Crystal & Case & Theory & Remark & Defect-induced initial-state ΔE$_{B}$(Se 3d) for one atom at a distance of 4.4 Å from the defect center [eV] & Initial-state Se 3d core-level shift (CLS) in binding energy due to the defect for a single atom at 4.5 Å from its centre (lower in value of 2 inequivalent sites there) [eV] & Defect-induced ΔE$_{B}$(Se 3d) (initial state, one atom 4.5 Å from the defect center, higher of 2 distinct values there) [eV] \\
\hline
amorphous HfO$_{2}$ film on a monolayer of WSe$_{2}$ & Se vacancy with added 2 H (charge 0; 2.0 Å into the monolayer WSe2 from the interface; nearest its centre are H at 0.9 Å, H at 1.0 Å and W at 2.3 Å) in a stack & PBEsol on HSE06+D3(BJ) geometries & atoms' shifts narrowly missed their lab check; one small model of the interface & 0.16 & -0.04 & 0.16 \\